Simulation summary

When the reaction AlH3I* → AlH3* + I* on Al-terminated Al3Ti(110) is calculated with rev-vdW-DF2 (remark: this method puts whole depositions too far uphill), the reaction energy (each species adsorbed separately) is 0.03 eV.
We ran r²SCAN+rVV10//rev-vdW-DF2 on the surface reaction CCCH2CH(O)CC_ads → CCCH2CHO_ads + C2_ads over W(110) (remark: not checked against measurements) and found that its reaction energy (each species adsorbed separately) is -0.41 eV.
When the ligand transfer Cl* + Sn(acac)2 → acac* + SnCl(acac), which hands acac to a top Hf atom (originally bonded to 4 O and 3 Cl) on chlorinated m-HfO2(-111) with 9.2 Cl/nm² (1.31 nm² cell) is calculated with ωB97M-V//r²SCAN+rVV10 (remark: not checked against measurements; a far lower form of the product probably exists; includes the strain of a crowded layer), the reaction energy (from the separated reactants to the separated products) is -0.20 eV, the reaction energy (from the separated reactants to the adsorbed products, before desorption) is -0.98 eV and the desorption energy of the gaseous product is 0.78 eV.
When SiH2Cl* → SiH2* + Cl* on the Si-terminated CoSi2(111) surface is calculated with optB88-vdW//rev-vdW-DF2 (remark: not checked against measurements), the reaction energy (each species adsorbed separately) is 0.08 eV.
We ran rev-vdW-DF2 on the surface reaction Ir(CO)3_ads → Ir(CO)2_ads + CO_ads over Ir(111) (remark: this method puts whole depositions too far uphill) and found that its reaction energy (each species adsorbed separately) is -0.28 eV.
We ran rev-vdW-DF2 on the reaction Al(CH2CHCH2)(N(CH3)2)2* → Al(N(CH3)2)2* + CH2CHCH2* on Al/Rh-terminated RhAl(110) (remark: this method puts whole depositions too far uphill) and found that its reaction energy (each species adsorbed separately) is -0.39 eV.
We ran optB88-vdW//rev-vdW-DF2 on the bond scission of adsorbed SiH3SiHSiH3 that gives SiH3SiH* and SiH3* on Si-terminated WSi2(112) with the tetragonal crystal structure (remark: not checked against measurements) and found that its reaction energy (each species adsorbed separately) is -0.45 eV.
We ran r²SCAN on r²SCAN+rVV10 geometries on the reaction Si-H + HBr → Si-Br + H2 of one molecule with one Si-H bond in hydrogenated amorphous silicon carbon nitride (SiCN:H) with 39 at.% H (model composition Si36N22C28H54) (at one 1.5 Å bond picked for a low transition state, with the attacked Si bonded to 1 H, 2 N and 1 C, and the leaving H to 1 Si) (remark: the same calculation in r2SCAN+rVV10 missed its lab check on reaction energies; the glass is a bond-switching model) and found that its reaction energy (from the free gas and the empty glass, with the by-product removed to the gas, negative if favourable) is -0.86 eV.
We ran RPBE//rev-vdW-DF2 on the reaction CH3CHC* → CH2CHC* + H* on Si-terminated ZrSi2(021) (axes c < a < b) (remark: not checked against measurements) and found that its reaction energy (each species adsorbed separately) is -0.13 eV.
We ran r²SCAN+rVV10//rev-vdW-DF2 on the reaction CH3CH2CHCH2* → CH3CH2CHCH* + H* on Si-terminated PtSi(011) (axes b < a < c) (remark: not checked against measurements) and found that its reaction energy (each species adsorbed separately) is 0.27 eV.
We ran RPBE//rev-vdW-DF2 on BO_ads → B_ads + O_ads on tetragonal-phase MoSi2(112), Si-terminated (remark: not checked against measurements; the surface itself rearranges; an adsorbed atom has sunk below the surface) and found that its reaction energy (each species adsorbed separately) is 0.36 eV.
We ran RPBE//rev-vdW-DF2 on the reaction Mo((CH3)3CNH)(NH)* → Mo((CH3)3CN)(NH)* + H* on Mo/N-terminated β-Mo2N(001) (remark: this method puts whole depositions too far uphill; the program warned about an electronic state) and found that its reaction energy (each species adsorbed separately) is -0.40 eV.
We ran r²SCAN+rVV10//rev-vdW-DF2 on the reaction CH3CH2OH* + F* → CH3CH2O* + HF* on Ru(0001) (remark: not checked against measurements) and found that its reaction energy (each species adsorbed separately) is 0.11 eV.
When the reaction SiMe3(NEt2) → C7H18NSi* + H* (by C-H scission, with the H going to the surface's N; SiMe3(NEt2) = (diethylamino)trimethylsilane) on clean TiN(100) surface (1.16 nm² cell) is calculated with optB88-vdW//r²SCAN+rVV10 (remark: not checked against measurements), the reaction energy (from the separated reactants to the adsorbed products) is 0.03 eV.
We ran rev-vdW-DF2 on r²SCAN+rVV10 geometries on the reaction Si-O + H2O → Si-OH + H-O of one molecule with one Si-O bond in SiO2 (amorphous) (lowest found in a search over such bonds) (remark: the same calculation in r2SCAN+rVV10 missed its lab check on reaction energies; a learned potential made the glass) and found that its reaction energy (from the free gas and the empty glass, negative if favourable) is -0.68 eV.
When the reaction Ru(tmm)(CO)3 → Ru(tmm)(CO)2* + CO (Ru(tmm)(CO)3 = tricarbonyl(trimethylenemethane)ruthenium) at a full inhibitor layer of trichloro(propyl)silane (bound by Si(nPr)Cl3 + H* → SiC3H7Cl2* + HCl; 2.6 per nm²) on a-Si3N4 slab terminated by NH2 (4.3 nm⁻²) and NH (4.3 nm⁻²) (1.16 nm² cell) is calculated with rev-vdW-DF2//r²SCAN+rVV10 (remark: not checked against measurements; its edge-sharing tetrahedra may be unusually reactive; one patch of a glass that a learned potential made; the slab has a lower form), the reaction energy (from the separated reactants to the adsorbed products) is 1.34 eV and the reaction energy (from the separated reactants to the separated products) is 1.49 eV.
We ran optB88-vdW//rev-vdW-DF2 on the reaction AlH(acac)* → Al(acac)* + H* on Al/Ni-terminated NiAl(110) (acac: acetylacetonate) (remark: this method puts whole depositions too far uphill) and found that its reaction energy (each species adsorbed separately) is -0.01 eV.
We ran RPBE//rev-vdW-DF2 on the surface reaction CHCHCCH_ads → C2H2_ads + CHC_ads over Mo(110) (remark: not checked against measurements) and found that its reaction energy (each species adsorbed separately) is -0.97 eV.
We ran HSE06-D3(BJ)//r²SCAN+rVV10 on the reaction H* + H* → H2(g) (recombinative desorption) at the two atoms of one dimer (Ge-H and Sn-H) on Ge(001)-(2×1):Cl surface, apart from the reacting sites (2.56 nm² cell) (remark: not checked against measurements; the surface rearranged as it relaxed) and found that its reaction energy (to the separated products) is 0.97 eV, its reaction energy (to the adsorbed products, before desorption) is 0.80 eV and its desorption energy of the gaseous product is 0.17 eV.
We ran RPBE//rev-vdW-DF2 on hfac* + H2O* → Hhfac* + OH* on Rh(211) (Hhfac: hexafluoroacetylacetone (enol), hfac: hexafluoroacetylacetonate) (remark: not checked against measurements) and found that its reaction energy (each species adsorbed separately) is -0.62 eV.
We ran RPBE//rev-vdW-DF2 on the reaction AlH(CH3)2* → AlH(CH3)* + CH3* on Al-terminated θ-CuAl2(001) precovered with 15.7 Al per nm² (1.46 nm² cell) (remark: this method puts whole depositions too far uphill) and found that its reaction energy (each species adsorbed separately) is -0.39 eV.
When the reaction O-ZnEt* + O → O-Zn(CH2CH2)* + OH (hydrogen abstraction by a radical; following O-H* + ZnEt2 → O-ZnEt* + C2H6; the grafted Zn is bonded to one O and one OH of the surface) on hydroxylated wurtzite ZnO(0001), with 5.6 bridging OH per nm² (1.08 nm² cell) is calculated with RPBE//r²SCAN+rVV10 (remark: not checked against measurements; charge probably enters the slab's conduction band, so it's sensitive to the k-mesh and method; the polar slab has an unscreened field), the reaction energy (from the separated reactants to the separated products) is -0.83 eV and the reaction energy (from the separated reactants to the separated products, at the best site found) is -0.88 eV.
When the reaction Al-O + NH3 → Al-NH2 + H-O of one molecule with one Al-O bond in Al2O3 (amorphous) (at one 1.88 Å bond picked for a low transition state, with the attacked Al bonded to 5 O, and the leaving O to 3 Al at angles of 94° and 131° to the bond) is calculated with r²SCAN on r²SCAN+rVV10 geometries (remark: the same calculation in r2SCAN+rVV10 missed its lab check on reaction energies; a learned potential made the glass; other bonds change too; the search is unsure in glasses with a metal; the attacked bond doesn't fully break), the reaction energy (from the free gas and the empty glass, negative if favourable) is 0.43 eV.
We ran optB88-vdW//rev-vdW-DF2 on the elementary step *HF → *F + *H on the Si-terminated (110) surface of Mo5Si3 (remark: not checked against measurements) and found that its reaction energy (each species adsorbed separately) is -1.52 eV.
We ran rev-vdW-DF2 on the reaction MoOBr4* → MoBr4* + O* on Si-terminated Mo3Si(110) (remark: this method puts whole depositions too far uphill) and found that its reaction energy (each species adsorbed separately) is -0.25 eV.
We ran RPBE//rev-vdW-DF2 on Si3H8* -> SiH3SiH2SiH2* + H* on IrSi(011) with Si termination, in the b < a < c setting (remark: not checked against measurements; an adsorbate has partly split) and found that its reaction energy (each species adsorbed separately) is -1.82 eV.
When the reaction C (second layer) + Si (top layer) → C (top layer) + Si (second layer) (direct exchange between the top two layers; the two bonded atoms swap places directly, with no adatom or vacancy to help) on 2×1-reconstructed clean Si(001) surface at +1.5% biaxial in-plane strain (2.44 nm² cell) is calculated with HSE06-D3(BJ)//r²SCAN+rVV10 (remark: not checked against measurements; its electronic state is in doubt), the reaction energy is -0.74 eV.
When the loss of one H atom from adsorbed CHOH to the Ni(111) surface, leaving HCO* and H* is calculated with optB88-vdW//rev-vdW-DF2 (remark: not checked against measurements), the reaction energy (each species adsorbed separately) is -0.54 eV.
We ran r²SCAN+rVV10 on the reaction H* + H* → H2(g) (recombinative desorption) with one atom from each of two neighbouring top atoms that aren't dimerised (SiH-H and SiH-H) on H-covered Si(001)-2×1 (2.36 nm² cell) (remark: not checked against measurements) and found that its reaction energy (to the separated products) is 0.20 eV, its reaction energy (to the adsorbed products, before desorption) is 0.17 eV and its desorption energy of the gaseous product is 0.03 eV.
When the reaction [C4H9S]* + HfCl4 → Cl* + [C4H9S]HfCl3 at a full inhibitor layer of butanethiol (bound by BuSH + OH* → C4H9S* + H2O; 5.2 per nm²), less one molecule per cell, on a-InGaZnO4 slab with 6.9 surface OH per nm² (1.16 nm² cell) is calculated with r²SCAN+rVV10 (remark: not checked against measurements; in the adsorbed product the ligand only bridges to the surface; one patch of a glass that a learned potential made; the slab has a lower form), the reaction energy (from the separated reactants to the adsorbed products) is -0.72 eV.
We ran RPBE//rev-vdW-DF2 on the surface reaction Al(C2H5)3(ads) + TaF5(ads) → Al(C2H5)3F(ads) + TaF4(ads) on Al-terminated Al3Ta(110) (remark: this method puts whole depositions too far uphill) and found that its reaction energy (each species adsorbed separately) is -0.70 eV.
When Al(CH3)ClI* → AlClI* + CH3* on Al-terminated γ-TiAl(110) is calculated with rev-vdW-DF2 (remark: this method puts whole depositions too far uphill), the reaction energy (each species adsorbed separately) is 0.26 eV.